Within the study of adsorption in HSE06+D4 (starting from r²SCAN's structures), the Li7Ti16N24(001) surface (space group Pmmm, orthorhombic) is found to have an adsorption energy of Cl by HSE06+D4 of 0.73 eV.
TmAgSe2 (space group P-421m) was studied in HSE06 with spin-orbit coupling where it matters, at 300 K (remark: without spin-orbit coupling), where its density-of-states mass of the holes in HSE06 equals 0.50 mₑ.